When ZrPd2Pt (space group Cmcm) is calculated with r2SCAN, the bulk modulus B0 is 202 GPa.
When VMo2B4 (space group Immm) is calculated with r2SCAN, the enthalpy of formation is -0.61 eV atom⁻¹.
We ran r²SCAN shifted to the HSE06 gap on Rb3Cu5O4 (space group P21/c) and found that its refractive index n for 589 nm light polarised normal to (001) is 2.00, its refractive index for 589 nm light polarised parallel to the b-axis is 2.03 and its index of refraction for a-polarized light (589 nm) is 2.04.
We ran r2SCAN on TaV5C4 (space group C2/m) and found that its electron occupation of the 5d subshell per tantalum atom is 3.8, its electron occupation of the 3d subshell per vanadium atom is 3.8, its centroid of the occupied V 3d PDOS (EF = 0) is -2.51 eV, its electron occupation of the 2p subshell per carbon atom is 3.3 and its centroid of the occupied C 2p PDOS (EF = 0) is -4.64 eV.
We ran r²SCAN+U on CsBe2VF8 (space group R-3) and found that its nearest-neighbour Be–F distance is 1.49 Å, its nearest-neighbour V–F distance is 1.94 Å and its nearest-neighbour Cs–F distance is 3.04 Å.
We ran r2SCAN on NaSiBO4 (space group P6_3) and found that its splitting of the top two valence bands is 0.07 eV.
We ran HSE06 on Li6V2O7 (space group P-1) and found that its calculated minimum direct energy gap is 3.09 eV.
When AgS2 (space group P2/c) is calculated with r2SCAN, the C_abs/V of a small sphere in water (400–700 nm) is 17 μm²/μm³ and the C_abs/V of a small sphere in water (700–1350 nm) is 11 μm²/μm³.
When TlInRe2O8 (space group P-3m1) is calculated with r2SCAN, the principal component of the electric field gradient at the rhenium site is 3.89 ×10²¹ V/m², the asymmetry parameter of the electric field gradient at Re is 0.00, the magnitude of e²qQ/h at the Re site is 182 MHz and the highest pure quadrupole resonance frequency of rhenium is 54.7 MHz.
When Ti6CrRh5 (space group Cmmm) is calculated with r2SCAN, the magnetic moment per atom is 0.00 μB per atom.
When YSc2Sn (space group Cmcm) is calculated with r2SCAN, the electron occupation of the 5p subshell per tin atom is 3.4 and the centroid of the occupied Sn 5p PDOS (EF = 0) is -2.12 eV.
When Hf2Sb3Te (space group Cm) is calculated with r²SCAN+rVV10, the reflectance at 450 nm is 47 %, the reflectance at 550 nm is 50 %, the reflectance at 633 nm is 45 % and the reflectance at 650 nm is 44 %.
We ran r²SCAN+rVV10 on La2Ge2Bi (space group P4/mbm) and found that its DOS at the Fermi level is 0.45 per eV per atom.
When PrPS4 (space group I4_1/acd) is calculated with r2SCAN, the mean net atomic charge of Pr from Bader analysis is 2.02 e, the mean net atomic charge of P from Bader analysis is 1.64 e and the mean net atomic charge of S from Bader analysis is -0.92 e.
We ran r2SCAN on SrNi4B4 (space group P42/n) and found that its reflectance at 450 nm is 46 %, its reflectance at 550 nm is 49 %, its reflectance at 633 nm is 52 % and its reflectance at 650 nm is 53 %.
When RbAgZn2Cl6 (space group C2/c) is calculated with r²SCAN+rVV10, the calculated minimum direct energy gap is 3.53 eV.